{"formula": "AsMn2TeTl", "sg": "P3m1", "xc": "r2SCAN+rVV10", "crystal density [g/cm^3]": 6.47, "signed distance to the hull of all other phases (positive above) [meV per atom]": 37, "cohesive energy (E_coh) [eV atom⁻¹]": 3.35}
{"formula": "BrSeTa", "sg": "P-1", "xc": "r²SCAN", "crystal density [g/cm^3]": 7.39, "signed distance to the hull of all other phases (positive above) [meV per atom]": 22, "cohesive energy (E_coh) [eV atom⁻¹]": 4.89}
{"formula": "Br4MgTl2", "sg": "I4/mmm", "xc": "r2SCAN+rVV10", "crystal density [g/cm^3]": 5.64, "signed distance to the hull of all other phases (positive above) [meV per atom]": 50, "cohesive energy (E_coh) [eV atom⁻¹]": 3.02}
{"formula": "Ag3CoF6", "sg": "C2/m", "xc": "r2SCAN+U", "crystal density [g/cm^3]": 5.48}
{"formula": "CuF6Sr2", "sg": "Cmce", "measured": "CuF6Sr2 (P-4b2): density 4.36 g/cm³ (X-ray density, X-ray powder diffraction)", "xc": "r²SCAN", "crystal density [g/cm^3]": 4.87, "cohesive energy (E_coh) [eV atom⁻¹]": 4.83}
{"formula": "As4Co4CsNa", "sg": "P4/mmm", "xc": "GGA-PBEsol", "crystal density [g/cm^3]": 6.21, "D(E_F) [per eV per atom]": 0.38}
{"formula": "NaLuW2O8", "sg": "I-4", "xc": "r²SCAN", "crystal density [g/cm^3]": 7.83, "signed distance to the hull of all other phases (positive above) [meV per atom]": 6, "cohesive energy (E_coh) [eV atom⁻¹]": 6.39}
{"formula": "LiMgPdSn-type CoFeSbTi", "xc": "r²SCAN", "crystal density [g/cm^3]": 8.55, "signed distance to the hull of all other phases (positive above) [meV per atom]": 245, "cohesive energy (E_coh) [eV atom⁻¹]": 4.40, "D(E_F) [per eV per atom]": 0.21}
{"formula": "Hg2MgSc", "sg": "Fm-3m", "xc": "r²SCAN", "crystal density [g/cm^3]": 9.51, "signed distance to the hull of all other phases (positive above) [meV per atom]": -77, "cohesive energy (E_coh) [eV atom⁻¹]": 2.10, "D(E_F) [per eV per atom]": 0.32}
{"formula": "Cu3Si5Ta5", "sg": "Cm", "xc": "GGA-PBE", "crystal density [g/cm^3]": 10.85, "signed distance to the hull of all other phases (positive above) [meV per atom]": 113, "cohesive energy (E_coh) [eV atom⁻¹]": 6.04, "D(E_F) [per eV per atom]": 0.39}
{"formula": "Nd3(OH)9·4H2O", "sg": "Pm", "xc": "r2SCAN+rVV10", "crystal density [g/cm^3]": 3.70, "signed distance to the hull of all other phases (positive above) [meV per atom]": 49}
{"formula": "CdMg", "sg": "Pmmn", "case": "no spin", "xc": "r²SCAN", "crystal density [g/cm^3]": 5.32, "cohesive energy (E_coh) [eV atom⁻¹]": 1.45, "D(E_F) [per eV per atom]": 0.29}
{"formula": "CoF4", "sg": "I4_1md", "xc": "r2SCAN+U", "crystal density [g/cm^3]": 4.12}
{"formula": "CsI3Sn", "sg": "P6_3/mmc", "xc": "r2SCAN+rVV10", "crystal density [g/cm^3]": 4.54, "signed distance to the hull of all other phases (positive above) [meV per atom]": 33, "cohesive energy (E_coh) [eV atom⁻¹]": 2.76}
{"formula": "CrFe2InSe6", "sg": "P2_1/m", "xc": "r²SCAN", "crystal density [g/cm^3]": 5.10, "cohesive energy (E_coh) [eV atom⁻¹]": 3.54, "D(E_F) [per eV per atom]": 0.15}
{"formula": "K2S", "sg": "Fm-3m", "measured": "density 1.74 g/cm³ (cubic, 298 K), cohesive energy 2.89 eV per atom (heats of formation)", "xc": "r2SCAN+rVV10", "crystal density [g/cm^3]": 1.84, "signed distance to the hull of all other phases (positive above) [meV per atom]": -173, "cohesive energy (E_coh) [eV atom⁻¹]": 2.91}